## bare α-Al₂O₃(0001) slab, ordered monolayer of the thiol C2H6S (R-SH → RS* + H*, R = ethyl, H* on a surface anion), 5.11 molecules per square nanometre, with 1 in the computational cell
BEEF-vdW on rev-vdW-DF2 geometries results
remark: not checked against measurements
per-molecule reaction energy ΔEr (from the uncoated surface and gaseous reactant, ΔEr < 0 favorable): -1.34 eV

## adsorbate-free Cu(111) surface, ordered monolayer of the thiol C2H6S (R-SH → RS* + ½ H2, R = ethyl), 3.64 molecules per square nanometre, with 1 in the computational cell
optB88-vdW on rev-vdW-DF2 geometries results
remark: not checked against measurements; without the metal adatoms that real thiolates bind
per-molecule reaction energy ΔEr (from the uncoated surface and gaseous reactant, ΔEr < 0 favorable): -1.21 eV

## bare monoclinic HfO₂(001) substrate, ordered monolayer of the phosphonic acid C12H27O3P (R-PO(OH)2 → RPO3H* + H*, R = dodecyl, H* on a surface anion), 3.79 molecules per square nanometre, with 1 in the computational cell
optB88-vdW on rev-vdW-DF2 geometries results
remark: not checked against measurements; includes a rearrangement of the surface
per-molecule reaction energy ΔEr (from the uncoated surface and gaseous reactant, ΔEr < 0 favorable): -4.88 eV

## adsorbate-free Mo(110) surface, ordered monolayer of the phosphonic acid C4H11O3P (R-PO(OH)2 → RPO3H* + ½ H2, R = butyl), 4.09 molecules per square nanometre, with 2 in the computational cell
r2SCAN+rVV10 on rev-vdW-DF2 geometries results
remark: not checked against measurements
per-molecule reaction energy ΔEr (from the uncoated surface and gaseous reactant, ΔEr < 0 favorable): -3.20 eV
WF of the uncoated surface: 4.77 eV

## adsorbate-free Ru(0001) surface, ordered monolayer of the alkyne C6H10 (R-C≡CH → RCC* + ½ H2, R = butyl), 4.54 molecules per square nanometre, with 2 in the computational cell
rev-vdW-DF2 results
remark: not checked against measurements
per-molecule reaction energy ΔEr (from the uncoated surface and gaseous reactant, ΔEr < 0 favorable): -2.73 eV
monolayer formation energy per unit area from the uncoated surface and the gas (negative if favourable): -12.4 eV/nm²
WF of the uncoated surface: 5.33 eV

## bare W(110), ordered monolayer of the phosphonic acid C12H24F3O3P (R-PO(OH)2 → RPO3H* + ½ H2, R = 12,12,12-trifluorododecyl), 3.54 molecules per nm², 1 per cell
optB88-vdW on rev-vdW-DF2 geometries results
remark: not checked against measurements
per-molecule reaction energy ΔEr (from the uncoated surface and gaseous reactant, ΔEr < 0 favorable): -4.13 eV

## adsorbate-free Co(0001) surface, ordered monolayer of the phosphonic acid C11H25O3P (R-PO(OH)2 → RPO3H* + ½ H2, R = undecyl), 3.81 molecules per square nanometre, with 1 in the computational cell
BEEF-vdW on rev-vdW-DF2 geometries results
remark: not checked against measurements
per-molecule reaction energy ΔEr (from the uncoated surface and gaseous reactant, ΔEr < 0 favorable): -1.56 eV
WF of the uncoated surface: 5.14 eV